Simulation summary

formula & case & theory & remark & longitudinal surface stress along the 5.81 Å edge of the surface cell (negative if compressive) [N/m] & surface stress ⊥ 5.81 Å cell edge (+ tensile, − compressive) [N/m] & absolute shear surface stress along the 5.81 Å lattice vector [N/m] \\
\hline
isolated Al$_2$O$_3$(001) slab of 6 cation layers built from the θ phase (C2/m) & indexed on a 11.8 × 2.9 × 5.6 Å cell, 2×1 cell, with 1 NH3 taken up on each face per 34 Å² cell & r2SCAN+rVV10 & not checked against measurements & 2.59 & -2.52 & 0.02 \\
β-Ga$_2$O$_3$ film (C2/m phase, (010) orientation, free-standing, 7 cation layers) & indexed on a 12.2 × 3.0 × 5.8 Å cell, bare & r2SCAN+rVV10 & not checked against measurements; it may have no barrier to the lower form; only metastable & -1.41 & 1.19 & 0.18 \\